Crystal & Symmetry & System & Theory & Result \\
\hline
monoclinic hafnium oxide & P21/c & Sc-N pair (Sc_Hf–N_O), charge +1, spin 1/2, on the O site with 3 Hf at a mean 2.08 Å, about C1 symmetry, nucleus: Sc with 6 O at 2.05 to 2.26 Å and 1 N at 2.13 Å, part of the defect, 2.13 Å from the atom with the most spin & hybrid DFT (HSE06) & atomic spin population (Voronoi partitioning) -0.003 electrons; s contribution to the site's PAW-sphere spin magnetisation -0.001 electrons; PAW-sphere p spin population of the atom -0.001 electrons; integrated d spin density inside the atomic PAW sphere -0.006 electrons \\
3C-silicon carbide & - & B-Al pair (B_C–Al_Si), 3C polytype, charge -1, spin 1/2, about C3v symmetry, nucleus: Si with 4 C at 1.87 to 1.89 Å, 4.66 Å from the atom with the most spin, mean of 3 alike & DD-PBE0 on HSE06 geometries & atomic spin population (Voronoi partitioning) 0.006 electrons \\